DFT results

We ran r²SCAN on asymmetric Σ75 boundary between bcc Mo grains with (3 -4 0) and (2 -11 10) boundary planes, misorientation 52.2°, with an interstitial C atom (site ranked 57 of 140 by stability with a machine-learned interatomic potential (1 = most stable), 0.67 solute atoms/nm²) and found that its shortest C-Mo distance is 1.99 Å, its Bader charge of the C solute is -1.53 e and its Voronoi volume of the C solute is 9.9 Å³.